Computed values

Crystal & Case & measured & Theory & Computed band gap [eV] \\
\hline
GaN & on the lattice of AlN & unstrained GaN (wurtzite, P63mc): band gap 3.42 eV (300 K) & rev-vdW-DF2 & 2.45 \\